Crystal	Space group	System	Theory	Remark	Result
KGaSb4	No. 62	-	Boltzmann equation in r2SCAN	-	share of the lattice thermal conductivity that is tunnelling between modes at 300 K by the Boltzmann equation in r2SCAN 5.26 %; ratio of the best direction's lattice thermal conductivity to the worst's at 300 K by the Boltzmann equation in r2SCAN 4.60; lattice thermal conductivity in r2SCAN at 300 K in the worst direction 0.645 W/(m K); mean width of the phonons, as a share of their frequency, at 300 K by the Boltzmann equation in r2SCAN 1.65 %; mean lattice thermal conductivity at 300 K by the Boltzmann equation in r2SCAN 1.42 W/(m K)
TiMoN2	No. 194	-	HSE06	-	volume 9.5 Å³ per atom
pyroxene-type BiGaO3	-	-	r2SCAN+rVV10, without spin-orbit coupling, over all directions	-	electron effective mass 0.36 electron masses
ZnV2O6	No. 60	-	r2SCAN+U	-	magnetic moment 0.00 μB per atom
Ca30FeVO32	No. 123	-	r2SCAN+U	the magnetic order is undecided	largest atomic moment 3.52 μB; magnetisation 0.09 T; lead of parallel spins over the best other order 0.0 meV per magnetic atom
Sr7In3N2	No. 65	(1 5 1) surface plane	PBEsol	-	work function 3.14 eV
MgBeSi2P4	No. 82	-	r²SCAN	-	lattice thermal conductivity along a at 300 K by the Boltzmann equation in r2SCAN 36.34 W/(m K); lattice thermal conductivity along b at 300 K by the Boltzmann equation in r2SCAN 36.34 W/(m K); lattice thermal conductivity along c at 300 K by the Boltzmann equation in r2SCAN 35.98 W/(m K); free path beyond which half of the heat is carried at 300 K by the Boltzmann equation in r2SCAN 200.1 nm; mean lattice thermal conductivity with one isotope of each element at 300 K by the Boltzmann equation in r2SCAN 37.23 W/(m K); share of the heat-carrying phonons' scattering that is by four-phonon collisions at 300 K by the Boltzmann equation in r2SCAN 6.4 %
Sr2Mo3O8	No. 186	-	r2SCAN+U	-	volume 13.5 Å³ per atom
Tm2S3	No. 62	(3 0 1) surface plane	r2SCAN+rVV10	-	surface energy 0.99 J/m²
CoC6N6H3	No. 162	-	DD-r2SCANH	-	excess of the least direct gap over the band gap by DD-r2SCANH 0.00 eV
RuAsTe	No. 14	-	r2SCAN+rVV10	-	formation energy -0.49 eV per atom
RbBiO2	C2/c	-	r2SCAN+rVV10	-	density 6.62 g/cm³; energy above competing phases -26 meV/atom; cohesive energy 3.78 eV/atom
PrHg6	P4/mmm	(102) surface	r²SCAN	-	surface energy 0.57 J/m²
Ti2Pd2Au	No. 63	(0 0 1) surface plane	r²SCAN	-	work function 4.34 eV
LiTi4N4	No. 87	-	r²SCAN	-	magnetic moment 0.00 μB per atom
CuS2Br6	P-1	(10-1) surface	r2SCAN+rVV10	-	surface energy 0.21 J/m²